Computed values

A neutral cobalt-site vacancy in tetragonal CrRu$_{2}$Co [P4/mmm, no. 123] (simulation box of 32 atoms) was studied in PBEsol+DMFT, where its long-time d-shell moment in the paramagnet (maximum over sites) equals 0.724 μB and its largest instantaneous d-shell magnetic moment equals 2.242 μB. Within PBEsol+DMFT, a (001) slab of ZrMnGe (thickness: approx. 14 Å, indexing: ordered cell, substitution: Ti for outermost Zr) is found to have a long-time d-shell moment in the paramagnet (maximum over sites) of 0.485 μB, a largest instantaneous d-shell magnetic moment of 1.970 μB and a quasi-particle mass in units of the bare band mass of 1.494. Within PBEsol+DMFT, substitutional niobium on the tantalum site in cubic Ba$_{2}$TaRuO$_{6}$ [Fm-3m, no. 225] (substitution level 1/4) is found to have a long-time d-shell moment in the paramagnet (maximum over sites) of 0.877 μB and a largest instantaneous d-shell magnetic moment of 1.385 μB. Within PBEsol+DMFT, FeCo2B4 [Immm] is found to have a long-time d-shell moment in the paramagnet (maximum over sites) of 0.779 μB, a largest instantaneous d-shell magnetic moment of 1.858 μB and a quasi-particle mass in units of the bare band mass of 1.673. Co5Ni3Ag2 [P3m1] was studied in PBEsol+DMFT, where its long-time d-shell moment in the paramagnet (maximum over sites) equals 1.451 μB and its largest instantaneous d-shell magnetic moment equals 1.819 μB. MnGaGe [P4/nmm] was studied in PBEsol+DMFT, where its long-time d-shell moment in the paramagnet (maximum over sites) equals 1.817 μB and its largest instantaneous d-shell magnetic moment equals 2.516 μB. Ti4C3O [R-3m] was studied in PBEsol+DMFT, where its long-time d-shell moment in the paramagnet (maximum over sites) equals 0.090 μB, its largest instantaneous d-shell magnetic moment equals 1.514 μB and its quasi-particle mass in units of the bare band mass equals 1.138. Within PBEsol+DMFT, monoclinic MnRh$_{3}$Ga$_{2}$ [P2/m, no. 10] is found to have a long-time d-shell moment in the paramagnet (maximum over sites) of 3.966 μB and a largest instantaneous d-shell magnetic moment of 4.069 μB. Within PBEsol+DMFT, substitutional lead on the aluminum site (8-fold site) in tetragonal MnIr$_{2}$Al$_{3}$ [P4/mmm, no. 123] (substitution level 1/12) is found to have a long-time d-shell moment in the paramagnet (maximum over sites) of 2.616 μB and a largest instantaneous d-shell magnetic moment of 2.987 μB. Within PBEsol+DMFT, substitutional calcium on the titanium site in C15 TiCr$_{2}$ (substitution level 1/8) is found to have a long-time d-shell moment in the paramagnet (maximum over sites) of 0.182 μB and a largest instantaneous d-shell magnetic moment of 2.036 μB. Within PBEsol+DMFT, Si substituting for As in a sheet of MnAsS4 (1 in 6) is found to have a long-time d-shell moment in the paramagnet (maximum over sites) of 2.591 μB and a largest instantaneous d-shell magnetic moment of 2.934 μB. Within PBEsol+DMFT, orthorhombic VNbO$_{4}$ [Pbcn, no. 60] is found to have a long-time d-shell moment in the paramagnet (maximum over sites) of 1.851 μB and a largest instantaneous d-shell magnetic moment of 2.129 μB. A (110) film of Cs2TlMnCl6 (about 8 Å thick (on the ordered crystal's own axes), with F for the outermost Cl) was studied in PBEsol+DMFT, where its long-time d-shell moment in the paramagnet (maximum over sites) equals 3.999 μB and its largest instantaneous d-shell magnetic moment equals 4.071 μB. Within PBEsol+DMFT, hexagonal WMo$_{2}$VTe$_{8}$ [P-6m2, no. 187] is found to have a long-time d-shell moment in the paramagnet (maximum over sites) of 0.788 μB and a largest instantaneous d-shell magnetic moment of 2.011 μB. Within PBEsol+DMFT, hexagonal Mn$_{3}$Fe$_{2}$Si$_{3}$ [P6$_{3}$/mcm, no. 193] is found to have a long-time d-shell moment in the paramagnet (maximum over sites) of 0.854 μB and a largest instantaneous d-shell magnetic moment of 2.129 μB. Within PBEsol+DMFT, tetragonal HfTi$_{2}$Zn$_{3}$ [P4/mmm, no. 123] is found to have a long-time d-shell moment in the paramagnet (maximum over sites) of 0.175 μB, a largest instantaneous d-shell magnetic moment of 1.739 μB and a quasi-particle mass in units of the bare band mass of 1.183.